First-principles data

MACE-MPA-0+D3(BJ) (machine-learned potential) run on monoclinic BiNa2SbO4 [C2], C2 ordering, 100% unlike pairs finished: V/N = 15 A^3/atom